First-principles data

compound & space group & system & theory & remark & result \\
\hline
AlN with dual cation substitution by Zn (16.7%) and Si (16.7%) in the layered-hexagonal (h-BN-type) phase, layers held planar & - & unstressed, disorder represented by a single Al32Zn8Si8N48 quasirandom cell & DFT-LDA & the same calculation in HSE06 missed its lab check & calculated bandgap (counting any defect levels) 2.12 eV \\
low-density non-crystalline InGaZnO4 (mass density 5.24 g/cm³) & - & Ga atom (bonded to 4 O at 1.80 to 1.89 Å) (the higher in coupling of 2 such), undefected host, quenched structure no. 2 & HSE06 on r²SCAN geometries & such values missed their lab check; a learned potential made the glass & quadrupole interaction constant C_Q of the ⁷¹Ga nucleus 29.1 MHz \\
gas-phase reaction Sn(OH)4 → Sn(OH)3 + OH & - & - & CCSD(T)//PBE0-D3(BJ) & not checked against measurements & bond dissociation enthalpy (BDE) at 298 K 377.7 kJ/mol \\
splitting of a free SnH3Cl molecule into neutral SnH3 and Cl fragments & - & - & PBE0-D3(BJ)//ωB97X-D3(BJ) & not checked against measurements & bond dissociation energy at 0 K 3.92 eV \\
cobalt disilicide & Fm-3m, No. 225 & randomly distributed substitutional B on Si sites, 9% of Si sites, equivalent to 5.8 per 100 total lattice sites & r²SCAN on PBEsol geometries & many defects may have changed form on relaxing & approx. Co share of PDOS(E_F) 80 %; approx. Si share of PDOS(E_F) 18 %; approx. B share of PDOS(E_F) 2 % \\
isolated C⁰–Ca⁰ atom pair & - & lowest electronic state found, relative to the separated-atom limit & scalar-relativistic LDA & not checked against measurements & interaction potential at an internuclear distance of 0.35 Å 806.2 eV; interaction potential at an internuclear distance of 0.4 Å 580.2 eV; interaction potential at an internuclear distance of 0.45 Å 432.4 eV; interaction potential at an internuclear distance of 0.5 Å 330.6 eV; interaction potential at an internuclear distance of 0.6 Å 196.6 eV; interaction potential at an internuclear distance of 0.7 Å 113.3 eV \\
Ir_6 on α-cristobalite SiO2(101) with 4.9 Cl/nm² & - & lowest total energy among the structures sampled, no cluster-surface reaction & GGA-PBEsol & the same calculation in r2SCAN+rVV10 missed its lab check; may include a change of the surface itself; rests on an intact structure that is metastable against reacting with the surface; the program warned about an electronic state & E_detach (one atom to an isolated adatom) 2.77 eV \\
gas-phase ion-pair formation e⁻ + Hf(NEt2) → Hf⁺ + NEt2⁻ + e⁻ & - & - & CCSD(T)//ωB97X-D3(BJ) & not checked against measurements; an atom's spin-orbit lowering may be too small & 0 K thermochemical limit for the reaction 9.69 eV \\
gas-phase reaction SiH2Br2 → SiHBr2 + H & - & - & optB88-vdW//PBE0-D3(BJ) & not checked against measurements & enthalpy change for the reaction at 298 K 358.5 kJ/mol \\
SiO2 on Si0.75Ge0.25(110) with the in-plane lattice parameter of the Si0.75Ge0.25 fixed to that of Si & - & Si dangling bond (backed by three Si, a centre of the Pb family) near the interface, 0.9 Å into the Si0.75Ge0.25 from interface 1, total charge 0, reaction: Si• + H2O → Si-OH + H & r2SCAN meta-GGA & one path at one site in one model; the bonds that change differ from those named; the released atom ends up bonded, not free; not checked against measurements & E_a,rev 0.77 eV \\
CH2N adsorbed on Ni-terminated δ-Ni2Si(100) (axes b < a < c) & - & - & rev-vdW-DF2 & - & nearest-neighbour N_ads–Si_surf distance 1.80 Å; nearest-neighbour N_ads–Ni_surf distance 1.89 Å; C-H bond length of the adsorbed species 1.10 Å; C-N bond length of the adsorbed species 1.28 Å \\
Si–Si bond cleavage by water in the presence of aqueous ethylenediamine in the Si model cluster SiH(SiH3)2-SiH3 & - & 3 additional explicit water molecules, 1 M etchant, associative mechanism & ωB97M-V/C-PCM//B3LYP-D4 & this method missed its lab check; the change with temperature is unreliable & decadic logarithm of the Eyring–Polanyi rate per bond in s⁻¹ at 80 °C with etchant at 1 mol dm⁻³ -0.8 \\